Crystal & Symmetry & Method & Remark & Result \\
\hline
Ti₄Mo₃ & C2/m, No. 12 & r2SCAN & metallic, and in good metals electrons carry most of the heat & B/G 3.37; longitudinal acoustic velocity 5.74 km/s; sound velocity v_T (shear mode) 2.65 km/s; average sound velocity 2.98 km/s; Debye temperature (Θ_D) 352 K; amorphous limit of the lattice thermal conductivity 0.96 W m-1 K-1 \\
LiBi3O4At2 & Amm2 & r2SCAN shifted to the HSE06 gap + SOC & - & a-axis refractive index at 589 nm 3.05; index of refraction for b-polarized light (589 nm) 3.14; refractive index at 589 nm for light polarized along c 2.98 \\
Cs₄KPu₃Cl₁₂ & Im3̄m, No. 229 & r2SCAN+U & - & magnetic polarization J 0.27 T; electron spin polarisation at ε_F 100 % \\
Ba6Au2AsI3 & C2/m & r2SCAN+rVV10 & - & energy above the convex hull 43 meV per atom; cohesive energy E_c 3.71 eV per atom; density ρ 5.63 g cm⁻³; ΔE_f with SOC -1.343 eV per atom \\